Q: What does DFT-PBEsol give for MoLi2NaO3F3 [R3, No. 146]?
A: The density is 3.520 g/cm³, the mean distance to the nearest neighbour is 1.902 Å, the lattice constant a is 5.203 Å, the lattice constant c is 14.35 Å, the mean distance from Na to its 6 nearest neighbours is 2.327 Å and the mean distance from Li to its 6 nearest neighbours is 2.109 Å.